{"formula": "1L-MgAl₂S₄/1L-MgAl₂Se₄", "xc": "HSE06 with r2SCAN's spin-orbit shift", "calculated E_g(MgAl₂Se₄) [eV]": 2.10, "calculated E_g(MgAl₂S₄) [eV]": 3.02}
{"formula": "1L-WSe₂/1L-MoSi₂N₄", "xc": "HSE06 with r2SCAN's spin-orbit shift", "calculated E_g(MoSi₂N₄) [eV]": 2.40, "calculated E_g(WSe₂) [eV]": 1.72}
{"formula": "LaOI on PtSe2", "xc": "HSE06 with r2SCAN's spin-orbit shift", "calculated E_g(PtSe₂) [eV]": 1.74, "calculated E_g(LaOI) [eV]": 4.50}
{"formula": "1L-MoSeTe/1L-MoS₂", "xc": "HSE06 with r2SCAN's spin-orbit shift", "calculated E_g(MoS₂) [eV]": 2.07, "calculated E_g(MoSeTe) [eV]": 1.59}
{"formula": "1L-WTeS/1L-ZrSe₂", "xc": "HSE06 with r2SCAN's spin-orbit shift", "calculated E_g(ZrSe₂) [eV]": 1.08, "calculated E_g(WTeS) [eV]": 1.65}
{"formula": "1L-MoSi₂N₄/1L-MoSeS", "xc": "HSE06 with r2SCAN's spin-orbit shift", "calculated E_g(MoSeS) [eV]": 1.94, "calculated E_g(MoSi₂N₄) [eV]": 2.40}
{"formula": "1L-In2Se3-oct/1L-BiI₃", "xc": "HSE06 with r2SCAN's spin-orbit shift", "calculated E_g(BiI₃) [eV]": 2.16, "calculated E_g(In₂Se₃-oct) [eV]": 1.50}
{"formula": "1L-WS₂/1L-In2Se3-up", "xc": "HSE06 with r2SCAN's spin-orbit shift", "calculated E_g(In₂Se₃-up) [eV]": 1.50, "calculated E_g(WS₂) [eV]": 2.04}
{"formula": "1L-PtTeS/1L-In2Se3-tet", "xc": "HSE06 with r2SCAN's spin-orbit shift", "remark": "unreliable, as it has next to no gap", "calculated E_g(In₂Se₃-tet) [eV]": 1.50, "calculated E_g(PtTeS) [eV]": 1.23}
{"formula": "1L-PbI₂/1L-Mo₀.₅W₀.₅Te₂", "xc": "HSE06 with r2SCAN's spin-orbit shift", "calculated E_g(Mo₀.₅W₀.₅Te₂) [eV]": 1.29, "calculated E_g(PbI₂) [eV]": 2.54}
{"formula": "1L-CdBr₂/1L-HfSe₂", "xc": "HSE06 with r2SCAN's spin-orbit shift", "calculated E_g(HfSe₂) [eV]": 1.13, "calculated E_g(CdBr₂) [eV]": 4.38}
{"formula": "1L-TeO₂/1L-MoSeS", "xc": "HSE06 with r2SCAN's spin-orbit shift", "calculated E_g(MoSeS) [eV]": 1.94, "calculated E_g(TeO₂) [eV]": 3.67}
{"formula": "MoSTe on HfSe2", "xc": "HSE06 with r2SCAN's spin-orbit shift", "remark": "unreliable, as it has next to no gap", "calculated E_g(HfSe₂) [eV]": 1.13, "calculated E_g(MoSTe) [eV]": 1.49}
{"formula": "1L-WSeTe/1L-HfNI", "xc": "HSE06 with r2SCAN's spin-orbit shift", "calculated E_g(HfNI) [eV]": 1.37, "calculated E_g(WSeTe) [eV]": 1.49}
{"formula": "1L-InOBr/1L-Bi₂Se₃", "xc": "HSE06 with r2SCAN's spin-orbit shift", "calculated E_g(Bi₂Se₃) [eV]": 0.915, "calculated E_g(InOBr) [eV]": 3.65}
{"formula": "1L-BiOBr/1L-PtTeS", "xc": "HSE06 with r2SCAN's spin-orbit shift", "calculated E_g(PtTeS) [eV]": 1.23, "calculated E_g(BiOBr) [eV]": 3.08}